Simulation summary

Crystal  Space group  Case  Theory  E_vac − EF [eV]
(101) CoTi2 surface  I4/mmm, #139  11.3 Å thick film  DFT (PBEsol)  3.18
HfTi7N4  Imm2  (010) surface, 10.4 Å film  r2SCAN+SOC  3.60
Hf4Fe  I4/m  (100) surface, 7.7 Å film  r2SCAN+rVV10  3.55
As3Ba2Ta  -  (100) surface slab, roughly 13 angstroms thick, using the ordered phase's crystallographic axes, outermost arsenic atoms replaced by phosphorus  r2SCAN meta-GGA  1.92